O at an interstitial site of the (112)[1-10] STGB in θ-CuAl2, solute coverage of 1.21 nm⁻² by GGA-PBEsol (remark: not checked against measurements; may include another fault beside the boundary; a lower structure may exist) -> minimum E_seg with respect to an equivalent bulk CuAl2 site (negative if bound) -0.15 eV